DFT results

compound & symmetry & case & functional & result \\
\hline
TiRuNiSi3 & Pm & - & HISS & N(E) within ~0.4 eV of E$_{F}$ 0.300 states/eV per atom \\
W$_{2}$S$_{3}$ & P2$_{1}$/m & -0.5% biaxial strain in the (001) plane & DFT-r2SCAN & average volume per atom 16.6 Å3/atom \\